Calculated properties

- Cu in Fm-3m, decohesion at a (111) layer of silver atoms substituting for copper, 9.04 Ag per nm² or 1 per 2 primitive cells of the plane, neutral cell, cut between atomic planes 2.06 Å apart, with Ag on the relaxed surface after cleaving: r2SCAN meta-GGA work function Φ (of the face with Ag) 4.76 eV
- NbAs in I41md, free-standing 0.68 nm thick (112) film, 6 atomic layers, unlike faces with the top one Nb-terminated, with 3.2 Cl atoms/nm² adsorbed in an ordered layer on the top face, 300 K, current along [11-1]: RPBE on rescaled r2SCAN geometries (remark: not checked against measurements; functionals differ widely on its moments; very sensitive to the Fermi level; for the clean film: very sensitive to the Fermi level) G_bal/G_bal,clean along the same crystal direction 0.839
- (001) surface of SnF4, ligand transfer F* + AlCl2(CH3) → Cl* + AlFCl(CH3), which hands Cl to a top Sn atom (originally bonded to 6 F), 1.65 nm² cell: rev-vdW-DF2//r2SCAN+rVV10 (remark: r2SCAN+rVV10 missed its lab check on barriers; a higher saddle may lie on the way) ΔE‡ relative to the adsorbed state 0.37 eV, energy of the TS referenced to the separated reactants -1.04 eV, energy barrier of the back reaction from the adsorbed products 0.44 eV, effective barrier including desorption, defined as the largest rise from any state to a later state 0.89 eV
- Bi monomer at a close-packed step on W(110): transition-state theory on PBEsol with r2SCAN+rVV10's prefactor (remark: the same calculation in r2SCAN+rVV10 missed its lab check on barriers) k_terrace per path for hopping (T = 25 °C) 190 s⁻¹, k_terrace per path for hopping (T = 100 °C) 18000 s⁻¹, k_terrace per path for hopping (T = 250 °C) 3.4e+06 s⁻¹, k_terrace per path for hopping (T = 400 °C) 6.1e+07 s⁻¹
- the aqueous cleavage of the Si-O bond of SiF3-OSiH3 (a cluster model of SiO2) by water, 1 further explicit water, in pure water, associative path: ωB97M-V/C-PCM//B3LYP-D4 (remark: this method missed its lab check) ΔG of the reactant complex vs. separated reactants (25 °C) 19.6 kJ mol⁻¹, ΔG for forming the first intermediate, an adduct, from the separate reactants at 25 °C 18.2 kJ mol⁻¹, G_rel of the 2nd TS (2 H transfers, T = 25 °C, zero at isolated reactants) 62.1 kJ mol⁻¹, G(INT2, adduct) − G(separated reactants) at 25 °C 29.5 kJ mol⁻¹, Gibbs energy ΔG of the Si–O bond-breaking transition state TS3 at 25 °C referenced to infinitely separated reactants 31.4 kJ mol⁻¹, relative free energy of the product complex (PC) at 25 °C, with the sum of the isolated reactants set to zero 25.9 kJ mol⁻¹
- wurtzite ZnO in P63mc, Cu on Zn's site next to a vacancy of O, net spin 1 μB at charge 0 and 0 μB at charge -1: HSE06 hybrid DFT (remark: one charge is never the lowest (negative U); the carrier changes its orbital on the way; such barriers missed their lab check, and real ones can be far lower) classical barrier to electron trapping by the defect in charge state 0, from configuration-coordinate curves 0.03 eV, ΔEb for e⁻ capture (Marcus), initial charge state 0 0.02 eV, hole capture barrier from Marcus theory (initial charge state -1) 0.17 eV
- Ru in Fm-3m, in shear on (111) along [11-2], other stresses relaxed: RPBE (remark: not checked against measurements; in r2SCAN an instability sets in before the peak) engineering shear strain at peak shear stress 21 %
- freestanding (0001)-oriented film of wurtzite GaN (P63mc, 7 cation layers thick), 2×2 cell, with 3 × (OH⁻ added on the positive face and H⁺ added on the negative face), doped with 1 Y for Ga per 35 Å² cell, dopants in the outermost cation layer at the polarization's positive face: r2SCAN+rVV10 (remark: not checked against measurements) avg. effective CN of Y 5.7, average Y bond length 2.328 angstrom, mean QTAIM charge of Y 2.19 e, average bond vector change in regions remote from the dopants 0.00 angstrom
- ligand substitution [Mn(CH2N5)(H2O)5]⁺ + CH2N5⁻ → [Mn(CH2N5)2(H2O)4] + H2O in aqueous solution, ligand, in any protonation state: 5-aminotetrazolate: PBE0-D3(BJ)/SMD//B3LYP-D4 with 12 explicit outer waters (remark: the same calculation in ωB97M-V/SMD missed its lab check; the method's mean absolute error on like measurements is 3.3 log units) log₁₀ K_bind (25 °C) 1.7
- amorphous In-Ga-Zn-O (In:Ga:Zn = 2:3:1), O atom (bonded to 1 In and 2 Ga at 1.86 to 2.17 Å), defect-free, quenched sample 6: LAK on r2SCAN geometries (remark: such values missed their lab check; a learned potential made the glass; the sign means little, as η is near 1) oxygen-17 quadrupolar coupling C_Q 5.21 MHz
- wurtzite GaN, Sc atom occupying a Ga lattice site next to the H interstitial, charge +1, atom: Ga with 4 N at 1.91 to 2.05 Å, 2.1 Å from the defect: r2SCAN ΔSCF (remark: such values missed their lab check, which had only other elements) Ga 2p binding energy shift with respect to the pristine bulk 0.79 eV, initial-state component of the gallium 2p XPS chemical shift, referenced to the defect-free host 0.82 eV, core-hole screening component of the gallium 2p XPS chemical shift vs. the defect-free crystal -0.03 eV
- the product complex of the gas-phase ligand exchange ScCp3 + AlCl3 → ScCp2Cl + AlCpCl2, singlet: r2SCAN-D4//ωB97X-D3(BJ) (remark: not checked against measurements) H_rel (298 K, separated reactants as zero) -167.3 kJ mol⁻¹
- protonolysis reaction TaBr5(g) + CH3SH(g) → Ta(CH3S)Br4(g) + HBr(g): PBE0-D3(BJ)//ωB97X-D3(BJ) (remark: the same calculation in ωB97M-V missed its lab check on activation energies; the saddle lies below the separated products) ΔH‡(298 K) relative to separated reactants on the singlet surface 5.5 kJ mol⁻¹
- Ta(110) (clean surface), surface Ta atom (bonded to 2 H and 10 Ta, and to P of the adsorbate; 0.2 Å above the adsorbate-free surface's top heavy atom) beside reacted PH3 (split into P (on Ta) and 3 × H (on Ta)), coverage 0.81 per nm²: r2SCAN ΔSCF on r2SCAN+rVV10 geometries (remark: its lab check passed, but had no case like this; other products may be lower) Ta 4f7/2 BE (vs. EF, one-point calibration to experiment) 22.42 eV, tantalum 4f7/2 core-electron binding energy shift (ΔCEBE) from the same level in the substrate 0.86 eV, initial-state term of ΔEB(Ta 4f7/2) relative to the substrate line 0.97 eV, final-state contribution to the Ta 4f7/2 core-level shift relative to the substrate peak -0.11 eV
- InSb-I, Co interstitial, in the growth that favours it most, with chemical potentials relative to the elements of 0 eV for Co: r2SCAN+rVV10 with HSE06 band edges (remark: an unsure finite-size correction; a lower state may be missing; not converged with the cell's size; not checked against measurements) E_f(q = +2, EF = E_VBM) 1.58 eV
- a-SiO2 (4.1 OH/nm²), C atom (in C8H11O2Si; bonded to 3 H and O; one of 2 alike) of the adsorbed product of the step O-H* + SiPh(OMe)3 → O-SiPh(OMe)2* + MeOH, coverage 0.69 per nm²: PBEsol ΔSCF on r2SCAN+rVV10 geometries (remark: not checked against measurements; one small patch, and a learned potential made the glass; the surface is metastable, as it has a lower form; the product may have lower forms) core-level C 1s binding-energy shift relative to C bonded to 3 H and O in gaseous SiPh(OMe)3 0.24 eV
- gaseous SbCl2I, name: dichloroiodoantimony: binary-encounter-Bethe (BEB) theory on G0W0 levels//ωB97X-D3(BJ) (remark: this method missed its lab check) maximum total EI cross section 16.8 Å²
- unmodified TiN (100) surface, ordered monolayer of the phosphonic acid C7H9O3P (R-PO(OH)2 → RPO3H* + ½ H2, R = benzyl), 3.74 molecules per nm², 1 per cell: BEEF-vdW on rev-vdW-DF2 geometries (remark: not checked against measurements) reaction energy per molecule relative to the uncoated surface and gas-phase molecules (negative = favorable) -2.93 eV, work function of the surface without the monolayer 3.15 eV
- the transition state of the gas-phase silylation Co(tmeda)Cl2 + SiHCl3 → Co(SiCl3)(tmeda)Cl + HCl, quartet path; tmeda: tetramethylethylenediamine: ωB97X-D3(BJ) bond-breaking Co···Cl distance 2.71 angstrom, Co-Cl Mayer bond order (breaking bond) 0.28, bond-breaking H···Si distance 2.24 angstrom, H-Si Mayer bond order (breaking bond) 0.12, bond-forming Co···Si distance 2.50 angstrom, Mayer bond order of the incipient Co···Si bond 0.74
- a-HfO2 (6.7 OH/nm²), Cl atom (in Cl5W; bonded to W, and to Hf of the surface) of reacted WCl6 (split into Cl5W (on Hf and O) and Cl (on Hf)), coverage 0.84 per nm²: PBEsol ΔSCF on r2SCAN+rVV10 geometries (remark: its lab check passed, but had no case like this; one small patch, and a learned potential made the glass; other products may be lower) BE(Cl 2p3/2) relative to E_vac of the surface prior to adsorption (single-line experimental calibration) 203.80 eV
- amorphous InGaZnO4 with no adsorbates or capping groups, etch step *GaF + HF(g) → *GaF-F + H (on 1 O), where F is shared with In (HF splitting its H-F bond; once the site has reacted with 1 HF), at a site with one Ga that starts bonded to O at 1.87, O at 1.89, O at 1.90, O at 1.94 and F at 2.20 Å, 1.16 nm² cell: rev-vdW-DF2//r2SCAN+rVV10 (remark: not checked against measurements; a barrierless path may exist; a higher saddle may lie on the way; one patch of a glass that a learned potential made; the product is barely a minimum; the reference surface relaxed to a lower form; the saddle covers only a later part of the step; the saddle covers only part of the step) reverse activation barrier -0.01 eV
- reaction Si2Cl6* → 2 SiCl3* on Si-terminated CoSi2(111) precovered with 2.7 (EtCp) per nm², 1.49 nm² cell: optB88-vdW//rev-vdW-DF2 (remark: the same calculation in rev-vdW-DF2 missed its lab check on clean surfaces' barriers; only an estimate, as no saddle converged) Ea from the adsorbed reactant 2.55 eV, saddle-point energy with respect to the gaseous reactant 1.93 eV
- clean InAs(001)(2×4)-β2, reaction H2O(g) → OH* + H* (dissociative adsorption) at the two atoms of one dimer (bare As and bare As), the dimer is a top one, 2.96 nm² cell: r2SCAN+rVV10 (remark: not checked against measurements) energy of reaction, from isolated reactants to product 1.26 eV
- copper–ligand dissociation step Cu(CH3N(CH2)CH2CH(CH3)O)* → Cu* + CH3N(CH2)CH2CH(CH3)O* on the Al/Cu-terminated θ-CuAl2(101) slab: harmonic transition-state theory on optB88-vdW//rev-vdW-DF2 (remark: the same calculation in rev-vdW-DF2 missed its lab check on barriers; the surface itself rearranges; an earlier saddle may be higher) base-10 logarithm of the forward reaction rate constant in s⁻¹ at 200 °C 6.2, base-10 logarithm of the forward reaction rate constant in s⁻¹ at 300 °C 7.3, base-10 logarithm of the forward reaction rate constant in s⁻¹ at 400 °C 8.1, log10 of the reverse rate constant in s⁻¹ at 300 °C, per site at unit coverages 7.9
- HfZrO4 in P21, interstitial Au, an ordered alloy: HSE06 hybrid DFT (remark: a lower state may be missing; spin-orbit coupling matters here, and is left out; the carriers may be the host's own; less sure for a partly filled d or f shell; the host's gap may be too narrow; this method missed its lab check) (3+/1+) defect level above the top of the valence band 1.76 eV, (3+/1+) defect level below the bottom of the conduction band 3.98 eV, (1+/1−) defect level above the top of the valence band 3.44 eV, (1+/1−) defect level below the bottom of the conduction band 2.30 eV
- gas-phase PtF6 + SiCl3 abstraction product complex before separation into PtF5 and SiCl3F, doublet: ωB97X-D3(BJ) Pt–F separation for the bond that undergoes scission in the reaction 3.89 angstrom, platinum-fluorine bond order from Mayer analysis for the bond that the reaction breaks 0.00, d(Si–F) for the bond formed by the reaction 1.56 angstrom, bond order (Mayer) of the Si–F bond formed on going from reactants to products 1.25
- m-ZrO2, Li atom occupying a Zr lattice site, charge -1, C1 symmetry, local vibrational mode: the only one, mainly a stretch of O-O: r2SCAN meta-GGA fraction of the mode's kinetic energy localized on the defect's O atom 0.51, fraction of the mode's kinetic energy on one O atom 1.48 Å from the defect O atom 0.48
- SiBr2CH3_ad → CH3_ad + SiBr2_ad on ZrSi2(021) (Si-term., c < a < b): RPBE//rev-vdW-DF2 Ea from the adsorbed reactant 1.70 eV
- Si in the Σ = 5 (210) symmetric tilt boundary of fcc Al, tilt axis [001], substituting for Al, 5.61 solute atoms per nm²: r2SCAN meta-GGA (remark: the solute changed the boundary's structure) minimum Si-Al internuclear distance 2.47 angstrom, expansion normal to the boundary relative to the clean boundary -0.37 angstrom
- LiNbO3-type TaLiO3, Br atom occupying an O lattice site: r2SCAN with HSE06 band edges + a polaron self-interaction correction (remark: the host's gap is unsure; this method missed its lab check) (1+/0) defect level above the top of the valence band 4.93 eV, donor ionization energy (1+/0) 0.50 eV
- (Mg, Mo)-codoped GaN in the rocksalt structure (12.5% and 4.17% of cation sites, respectively), stress-free, one quasi-random Ga40Mg6Mo2N48 cell: r2SCAN+rVV10 (remark: the same calculation in HSE06 missed its lab check) computed electronic band gap (counting any defect levels) 1.32 eV
- amorphous organosilicate dielectric (SiCOH) averaging 0.33 methyl groups per silicon atom (simulated as Si30C10O55H30), reaction Si-O + CH3OH → Si-OCH3 + H-O of one molecule with one Si-O bond, at one 1.62 Å bond picked as typical, with the attacked Si bonded to 4 O, and the leaving O to 2 Si at an angle of 136° to the bond: r2SCAN+rVV10 (remark: the glass is a bond-switching model) ZPE correction to the energy of the unreacted molecule next to the bond (relative to the free gas and bare glass) 0.08 eV, zero-point energy correction to the reaction energy (relative to the free gas and the empty glass) 0.08 eV